RPBE//r2SCAN+rVV10 predicts that the ligand transfer F* + AlCl2(CH3) → Cl* + AlFCl(CH3), which hands Cl to a top Sc atom (originally bonded to 5 F) on fivefold site of ScF3(100) (cell area 1.62 nm²) (remark: not checked against measurements) has an energy of the most strongly bound state found relative to the separated reactants of -1.64 eV and an E(separated products) − E(most strongly bound state found) of 1.73 eV.
HSE06 on r2SCAN geometries predicts that a Ga atom (bonded to 4 O; 2.44 Å from the defect) at interstitial H (charge -1; as a hydroxyl; nearest metals Ga at 2.4 Å, In at 2.8 Å, In at 3.0 Å, In at 3.2 Å and Ga at 3.2 Å) in amorphous InGaZnO_x (In/Ga/Zn molar ratio 3/2/1) (remark: such values missed their lab check; a learned potential made the glass; it may ionize in a larger cell; metals trap two of the electrons, and in HSE06 such forms are almost never as stable as charge +1; includes a lasting rearrangement of the glass) has a ⁷¹Ga quadrupolar coupling constant C_Q of 22.4 MHz.
r2SCAN+rVV10 on rev-vdW-DF2 geometries predicts that an ordered monolayer of the carboxylic acid C12H24O3 (R-COOH → RCOO* + ½ H2, R = 11-hydroxyundecyl) on pristine Ir(111) (3.93 molecules/nm², 1 per cell) (remark: not checked against measurements) has a bare-surface work function Φ_0 of 5.63 eV.
PBEsol predicts that the solute Sn on the (111) surface of Rh (Fm-3m) (unreconstructed, with the B step (close-packed, with a triangular microfacet), on the vicinal (332) surface with terraces 12.3 Å wide, one Sn per 8.0 Å of step, with Sn in place of a step-edge Rh atom) has a height relative to the unrelaxed step edge of 0.14 angstrom, a lateral offset from the unrelaxed step edge toward the lower terrace of 0.03 angstrom and a minimum Sn-Rh distance of 2.71 angstrom.